Simulation summary

Hf5MnSb2 (space group I4/mcm), (101) surface, 9.8 Å film / DFT-r2SCAN / magnetic moment per atom 0.18 μ_B/atom
wurtzite InP (space group #186), Nb_In, 1 in 18 / M05-2X / net magnetic moment of the simulation cell (spin only) 2 μ_B / maximum local spin moment 1.430 μ_B
NpH2 (space group Fm-3m), Hf substituting for Np, 1 in 16 / MACE-MPA-0 (machine-learned potential) (remark: not the ground state) / substitution energy -1.17 eV
PtPdSn4 (space group #123), neutral Sn_Pt, 24-atom cell / DFT-r2SCAN / average outward breathing displacement of the defect's nearest neighbours 0.153 angstrom / greatest distance moved by any host atom 0.154 angstrom
Ag2Ga2S3O (space group #5) / DFT-r2SCAN / formation enthalpy -0.79 eV per atom
KMnCl3 (space group #11) / DFT-PBEsol (remark: not the ground state) / formation enthalpy -1.43 eV per atom [experimental value: KMnCl3 (phase not stated): formation enthalpy = -223.4 kcal/mol (298 K, solution calorimetry)]
Ca2RhIn3 (space group #194) / DFT-r2SCAN / lattice parameter a 5.938 angstrom / c-axis length 9.155 angstrom
LiScSi2O6 (space group C2/c) / r2SCAN+D3(BJ) / formation enthalpy -3.21 eV per atom
HfFeCo4 (space group #216), Al_Co, 1 in 16 / DFT-PBEsol / DOS near EF (about ±0.4 eV) 1.202 states/eV per atom / spin polarization ratio near the Fermi energy -58.58 % / net magnetic moment of the simulation cell (spin only) 26.72 μ_B / maximum local spin moment 2.719 μ_B
ordered AlP0.4As0.4Sb0.2 (space group #160), (11-20) surface, 4.0 Å film / HSE12 / ionization potential (IP) 6.27 eV
CdZn5SeTe5 (space group #156), neutral V_Cd, 48-atom cell / DFT-r2SCAN / average outward breathing displacement of the defect's nearest neighbours -0.182 angstrom / greatest distance moved by any host atom 0.217 angstrom
Pd2CuIn (space group #139), (100) surface, 10.1 Å film / vdW-DF3-opt1 (remark: doubtful) / work function φ 4.73 eV
Pt5Cu4 (space group #139), (100) surface, 12.1 Å film / DFT (LDA) (remark: doubtful: it includes the strain energy of another functional's geometry) / γ_surf 2.32 J m-2
Ca2AsH (space group #129), (001) surface, 8.1 Å film / HSE03 (remark: doubtful: it includes the strain energy of another functional's geometry) / γ_surf 0.58 J m-2
HfNbTi3C5 (space group #107), (110) surface, 8.8 Å film / mBEEF (remark: doubtful: it includes the strain energy of another functional's geometry) / γ_surf 1.51 J m-2
Ti6Pb2O (space group #164) / MACE-MPA-0 (machine-learned potential) (remark: without LO-TO splitting) / maximum zone-center phonon frequency (no LO-TO splitting) 448 cm^-1
MgZnSn (space group #36), Li_Zn, 1 in 8 / DFT (LDA) (remark: doubtful: it includes the strain energy of another functional's geometry) / substitution energy -0.49 eV
TiTe (space group #129), neutral C_i, 32-atom cell / HSE06+D3(BJ) / DOS near EF (about ±0.4 eV) 0.491 states/eV per atom
Sr3LaFe4O12 (space group Im-3m) / DFT-HSE06 / DOS near EF (about ±0.4 eV) 0.094 states/eV per atom / maximum local spin moment 3.763 μ_B
WTi2VC4 (space group #2), Zr_W, 1 in 4 / DFT-HSE06 / DOS near EF (about ±0.4 eV) 0.298 states/eV per atom
W6Mo (space group #139), (101) surface, 9.4 Å film / MS-PBEl / work function φ 3.92 eV
AlB3P4 (space group #160), neutral B_P (site 3 of 4), 32-atom cell / DFT-PBEsol / DOS near EF (about ±0.4 eV) 0.079 states/eV per atom
NiAgIn4 (space group #123), neutral Ni_Ag, 24-atom cell / DFT-r2SCAN / average outward breathing displacement of the defect's nearest neighbours -0.137 angstrom / greatest distance moved by any host atom 0.140 angstrom
WAlO4 (space group #12), (110) surface, 9.7 Å film / DFT-PBEsol / CBM depth below vacuum 4.39 eV
Ca2SnO4 (space group #55), Pt_Sn, 1 in 4 / DFT-r2SCAN / substitution energy 3.68 eV
Sc2C (space group P-3m1), Na substituting for Sc, 1 in 18 / DFT-PBEsol / DOS near EF (about ±0.4 eV) 0.772 states/eV per atom
CuGeO3, neutral V_Ge in a sheet, 30-atom cell / DFT-r2SCAN (remark: not the ground state; doubtful) / CBM depth below vacuum 6.53 eV
NiCu2Si (space group Fmmm) / DFT-PBEsol / DOS near EF (about ±0.4 eV) 0.364 states/eV per atom
NbTi2C3 (space group #164), (10-10) surface, 13.3 Å film / r2SCAN+SOC / DOS near EF (about ±0.2 eV) 0.208 states/eV per atom
CaLa2Pd (space group #62) / DFT-PBEsol / mean atomic volume 30.3 Å^3/atom
CaAuZn3 (space group I4mm), (100) surface, 8.1 Å film / DFT-HSE06 / DOS near EF (about ±0.2 eV) 0.358 states/eV per atom
In2AlGaSe3Te (space group Pm) / MACE-MPA-0+D3(BJ) (machine-learned potential) / mean atomic volume 28.7 Å^3/atom